First-principles data

[rev-vdW-DF2] TiSn4S10 in P-3m1 (remark: doubtful): CBM effective mass = 1.00 m_0
[r2SCAN+rVV10] SrCaZr₂O₆ in No. 121: CBM effective mass = 0.88 m_0
[SCAN] KSnAs in No. 186, under biaxial strain of +2% in the (101̄0) plane, other dimensions fixed: CBM effective mass = 0.11 m_0
[DFT (PBEsol)] Cd₂Pb₃SnS₆ in No. 156: CBM effective mass = 0.25 m_0